With r²SCAN, we obtain for an O atom (bonded to 2 In and 1 Zn; 3.93 Å from the defect) at an O vacancy holding one H (charge -1; as H on metal; the missing O was bonded to 2 In, 1 Ga and 1 Zn; nearest metals Ga at 1.7 Å, Zn at 2.6 Å, In at 2.6 Å, In at 3.0 Å and Zn at 3.4 Å) in amorphous InGaZnO4 of low density (4.75 g/cm³) (remark: such values missed their lab check; a learned potential made the glass; it may ionize in a larger cell; metals trap two of the electrons, and in HSE06 such forms are almost never as stable as charge +1; includes a lasting rearrangement of the glass) a ¹⁷O C_Q of 4.58 MHz and a quadrupolar asymmetry parameter ηQ of 0.87.
With r²SCAN, we obtain for an O atom (bonded to 3 Ga; 3.18 Å from the defect) at interstitial H (charge +1; as a hydroxyl; nearest metals Ga at 2.5 Å, Ga at 2.5 Å, Ga at 2.7 Å, Ga at 2.7 Å and Ga at 2.8 Å) in amorphous 1:4:1 indium-gallium-zinc oxide (remark: such values missed their lab check; a learned potential made the glass) a ¹⁷O C_Q of 5.81 MHz and a quadrupolar asymmetry parameter ηQ of 0.74.
With HSE06 on r²SCAN geometries, we obtain for an O atom (bonded to 2 In and 1 Ga; to 3 In and 1 Ga without the defect; 2.34 Å from the defect) at an O vacancy (charge +2; the missing O was bonded to 2 In, 1 Ga and 1 Zn; nearest metals Ga at 2.1 Å, In at 2.4 Å, In at 2.5 Å, Zn at 2.7 Å and In at 3.0 Å) in amorphous 4:2:3 indium-gallium-zinc oxide (remark: such values missed their lab check; a learned potential made the glass) a ¹⁷O C_Q of 3.73 MHz.
With r²SCAN, we obtain for an O atom (bonded to 2 In and 1 Ga; 3.14 Å from the defect) at interstitial H (charge -1; as a hydroxyl; nearest metals Ga at 2.4 Å, In at 2.5 Å, In at 2.6 Å, Zn at 2.7 Å and In at 3.0 Å) in amorphous In-Ga-Zn oxide (In:Ga:Zn = 2:1:1) (remark: such values missed their lab check; a learned potential made the glass; it may ionize in a larger cell; metals trap two of the electrons, and in HSE06 such forms are almost never as stable as charge +1) a ¹⁷O C_Q of 5.16 MHz and a quadrupolar asymmetry parameter ηQ of 0.71.
Calculations on an O atom (bonded to 1 In, 1 Ga and 2 Zn at 1.85 to 2.15 Å) in amorphous 2:1:2 indium-gallium-zinc oxide (quenched structure 4, no defects) with HSE06 on r²SCAN geometries (remark: such values missed their lab check; a learned potential made the glass) yield a ¹⁷O C_Q of -3.11 MHz.
Calculations on an O atom (bonded to 2 In and 2 Zn; 2.92 Å from the defect) at interstitial H (charge -1; as H on metal; nearest metals In at 1.8 Å, In at 2.3 Å, In at 2.4 Å, Zn at 2.7 Å and In at 3.4 Å) in amorphous 5:1:3 indium-gallium-zinc oxide with HSE06 on r²SCAN geometries (remark: such values missed their lab check; a learned potential made the glass; usually not the lowest form at this charge; includes a lasting rearrangement of the glass) yield a ¹⁷O C_Q of 1.51 MHz.
With r²SCAN, we obtain for an O atom (bonded to 2 In, 1 Ga and 1 Zn; 3.76 Å from the defect) at interstitial H (charge -1; as H on metal; nearest metals Zn at 1.8 Å, In at 1.9 Å, Zn at 2.9 Å, Ga at 3.0 Å and Zn at 3.2 Å) in amorphous 1:1:2 indium-gallium-zinc oxide (remark: such values missed their lab check; a learned potential made the glass; usually not the lowest form at this charge) a ¹⁷O C_Q of 2.95 MHz and a quadrupolar asymmetry parameter ηQ of 0.83.